LiBSe2 (P3m1), -1.5% biaxial strain in the (0001) plane by LDA -> E(ε) − E(0) 3.866 meV atom⁻¹, mean biaxial stress (tension positive) -2.385 GPa
ZnTe (zinc telluride), +3% [110] uniaxial strain, lateral dimensions fixed by bond-order (force field) -> E(ε) − E(0) 6.174 meV atom⁻¹, tension-positive uniaxial stress 2.273 GPa
ordered Mg0.5Zn0.5O (Cm, No. 8), +2.4% [010] uniaxial strain by rigid-ion Morse (force field) -> E(ε) − E(0) 1.704 meV atom⁻¹, tension-positive uniaxial stress 1.815 GPa
As1 Ga5 P2 Sb2 (Cm, No. 8), -3% [001] uniaxial strain by SevenNet-0 (machine-learned potential) -> E(ε) − E(0) 4.738 meV atom⁻¹, tension-positive uniaxial stress -2.045 GPa
Nb3CN2 (Pmmn), -3% biaxial strain in the (001) plane, other dimensions held by PET-OMAD-S (machine-learned potential) -> E(ε) − E(0) 44.67 meV atom⁻¹, mean biaxial stress (tension positive) -23.96 GPa
NiAs-type nickel selenide, +2% isotropic strain within the (0001) plane by PET-OMat-S (machine-learned potential) -> E(ε) − E(0) 6.179 meV atom⁻¹, mean biaxial stress (tension positive) 3.135 GPa
GaVO4 (gallium vanadate) (Pmc21, No. 26), -3% isotropic strain within the (001) plane by PBE -> E(ε) − E(0) 14.29 meV atom⁻¹, mean biaxial stress (tension positive) -6.562 GPa
RuNiGe2 (ruthenium nickel germanide) (Pmn21, No. 31), -3% isotropic strain within the (010) plane by PBEsol -> E(ε) − E(0) 15.81 meV atom⁻¹, mean biaxial stress (tension positive) -5.691 GPa
ordered In1.5Ga0.5O3 (R3, No. 146), +1.2% isotropic strain within the (0001) plane by PBE -> E(ε) − E(0) 3.553 meV atom⁻¹, mean biaxial stress (tension positive) 3.781 GPa
HfPt3Si4 (hafnium platinum silicide) (Pm, No. 6), +0.8% [100] uniaxial strain by PET-MAD-S 1.6 (machine-learned potential) -> E(ε) − E(0) 0.514 meV atom⁻¹, tension-positive uniaxial stress 1.273 GPa
intermetallic MnFe2CoNi8 (Pmm2, No. 25), +2.4% [010] uniaxial strain, lateral dimensions fixed by MEAM (force field) -> E(ε) − E(0) 5.253 meV atom⁻¹, tension-positive uniaxial stress 6.095 GPa
As (arsenic), 2D form, -2% in-plane biaxial strain by PET-OMAD-S (machine-learned potential) -> E(ε) − E(0) 6.203 meV atom⁻¹, average in-plane stress (tensile positive) -1.311 N/m
tetragonal WSi2 (I4/mmm), +1.2% uniaxial strain along [110] by PET-OMAD-S (machine-learned potential) -> E(ε) − E(0) 2.443 meV atom⁻¹, tension-positive uniaxial stress 4.831 GPa
CdSc2Te4 (I-4), -4.5% uniaxial strain along [001], other dimensions held by PBE -> E(ε) − E(0) 5.701 meV atom⁻¹, tension-positive uniaxial stress -0.997 GPa
As3 Ga5 In1 P3 (Pm, No. 6), +1% [001] uniaxial strain by GFN1-xTB (tight binding) -> E(ε) − E(0) 0.634 meV atom⁻¹, tension-positive uniaxial stress 0.872 GPa
VAl3O6 (R3), -2% biaxial strain in the (0001) plane by PET-OMat-S (machine-learned potential) -> E(ε) − E(0) 11.51 meV atom⁻¹, mean biaxial stress (tension positive) -10.30 GPa
Pt1 S2 Se2 Zr1, 2D form, uniaxially strained in-plane by +3%, normal to a shortest lattice vector, remaining dimensions unchanged by PBE -> E(ε) − E(0) 5.535 meV atom⁻¹, 2D uniaxial stress σ (positive in tension) 1.581 N/m
Hf1 O8 Si2 Zr1 (C222, No. 21), +1% [100] uniaxial strain by LDA -> E(ε) − E(0) 0.598 meV atom⁻¹, tension-positive uniaxial stress 1.901 GPa
CoAuSi4 (cobalt gold silicide) (R-3m, No. 166), +1.6% isotropic strain within the (10-10) plane by PET-OMAD-S (machine-learned potential) -> E(ε) − E(0) 4.347 meV atom⁻¹, mean biaxial stress (tension positive) 2.977 GPa
Sr2TiMoO6 (strontium titanium molybdenum oxide) (I4/m, No. 87), -4.5% [100] uniaxial strain, lateral dimensions fixed by CHGNet 0.3.0 (machine-learned potential) -> E(ε) − E(0) 16.09 meV atom⁻¹, tension-positive uniaxial stress -9.774 GPa
Eu1 La1 O8 P2 (I-4m2, No. 119), +2% biaxial strain in (110), no Poisson relaxation by PET-OMat-S (machine-learned potential) -> E(ε) − E(0) 8.469 meV atom⁻¹, mean biaxial stress (tension positive) 4.699 GPa
Pb3SnS2Se2 (Pmmm), -3% uniaxial strain along [100] by PBE -> E(ε) − E(0) 4.748 meV atom⁻¹, tension-positive uniaxial stress -1.773 GPa
Ga3AlAs4 (R3m), +4.5% uniaxial strain along [1-100] by GFN1-xTB (tight binding) -> E(ε) − E(0) 11.11 meV atom⁻¹, tension-positive uniaxial stress 3.380 GPa
WS3 (Imma), +1% biaxial strain in the (010) plane by PET-OMat-S (machine-learned potential) -> E(ε) − E(0) 2.694 meV atom⁻¹, mean biaxial stress (tension positive) 2.057 GPa
Cd2HgS2Se (P3m1), +1.6% biaxial strain in the (0001) plane by Stillinger-Weber (force field) -> E(ε) − E(0) 4.762 meV atom⁻¹, mean biaxial stress (tension positive) 1.810 GPa
As1 O6 Pb1 Sb1 (P-31c, No. 163), -1.2% isotropic strain within the (0001) plane by r2SCAN+rVV10 (remark: doubtful: it includes the strain energy of another functional's geometry) -> E(ε) − E(0) 0.065 meV atom⁻¹
Ta2O5 (tantalum pentoxide) (Pbam, No. 55), [100]–[010] shear strain: +2.4% by PET-OMat-S (machine-learned potential) -> E(ε) − E(0) 0.633 meV atom⁻¹, shear stress 0.476 GPa
ordered W0.5Mo0.5S2 (P-6m2, No. 187), +2.4% [0001] uniaxial strain by PBE+D3(BJ) -> E(ε) − E(0) 1.498 meV atom⁻¹, tension-positive uniaxial stress 1.262 GPa
ordered AlAs0.5Sb0.5 (R3m, No. 160), +2% isotropic strain within the (11-20) plane by PBE -> E(ε) − E(0) 7.643 meV atom⁻¹, mean biaxial stress (tension positive) 2.311 GPa
Ba3Ti2SnO9 (Cmm2), +1.2% uniaxial strain along [010] by PBEsol -> E(ε) − E(0) 1.455 meV atom⁻¹, tension-positive uniaxial stress 3.116 GPa
β-silicon nitride, +2.25% [0001] uniaxial strain by WC -> E(ε) − E(0) 7.775 meV atom⁻¹, tension-positive uniaxial stress 10.36 GPa
ordered ZrBr2.5Cl1.5 (P1, No. 1), +2.4% biaxial strain in (010), no Poisson relaxation by PBE+D3(BJ) -> E(ε) − E(0) 2.852 meV atom⁻¹, mean biaxial stress (tension positive) 0.663 GPa